DFT-PBEsol predicts that the Fe-In compound FeIn₄ (Im-3m, #229) (parallel spins) has a volume per atom of 22.5 A^3/atom.
evGW@r2SCAN gives LaY₂Sc₃O₉ (lanthanum yttrium scandium oxide) (Cm, #8) a calculated lowest direct bandgap of 5.938 eV.